## (101)-oriented CoPtSi₄ surface (P4/mmm, no. 123), 12.8 Å film
DFT (PBE) results
work function: 4.89 eV

## (001)-oriented rock-salt ScN surface (Fm3̄m, no. 225), 15.8 Å film
DFT (PBE) results
work function: 3.58 eV

## (112̄0)-oriented LiAuSn surface (P6₃/mmc, no. 194), 7.1 Å film
DFT (PBE) results
work function: 4.22 eV

## (100)-oriented ordered Hf₀.₅Ti₀.₅Si surface (Pmn2₁, no. 31), 7.4 Å film
revPBE results
work function: 3.64 eV

## (010)-oriented PdNiGe surface (Amm2, no. 38), 11.1 Å film
DFT (PBE) results
work function: 4.64 eV

## (112̄0)-oriented AgAuIn₂O₄ surface (P6̄m2, no. 187), 8.2 Å film
PBE+D3 results
work function: 4.50 eV

## (112̄0)-oriented ordered W₀.₅Mo₀.₅N surface (P3m1, no. 156), 5.8 Å film
DFT (PBE) results
work function: 3.91 eV

## (100)-oriented ordered W₀.₅Mo₀.₅Si₂ surface (C2/m, no. 12), 7.9 Å film
DFT (PBEsol) results
work function: 4.49 eV

## (112̄0)-oriented HfWN₂ surface (P6̄m2, no. 187), 7.3 Å film
DFT (PBEsol) results
work function: 4.27 eV

## Fe2Ni (I4/mmm), (110) surface, 7.0 Å film
DFT (PBE) results
work function: 4.40 eV

## (010)-oriented CaZrCo₄Si₄ surface (C2/m, no. 12), 7.6 Å film
DFT (PBEsol) results
work function: 4.33 eV

## (0001)-oriented Te-I surface, 17.9 Å film
DFT (PBE) results
work function: 4.95 eV
expt.: Te (A8, P3121): work function = 4.73 eV (thermionic)